Calculated properties

transition-state theory on HSE06-D3(BJ)//r2SCAN+rVV10 gives the reaction OH* + PhSH → SPh* + H2O (PhSH = benzenethiol) on amorphous SiO2 surface bearing 4.1 OH groups per nm² (cell footprint 1.45 nm², gas pressure set to 10 Pa) (remark: r2SCAN+rVV10 missed its lab check on sticking probabilities; one patch of a glass that a learned potential made; the slab has a lower form) an E_a(from adsorbed state, 250 °C) in the Arrhenius rate law of 1.85 eV, a log10 of the rate constant from the adsorbed state in s⁻¹ at 250 °C of -6.7, a base-10 logarithm of the reverse rate coefficient in s⁻¹ at 250 °C of 2.0 and a log10 of the reactive sticking probability at 250 °C of -14.6.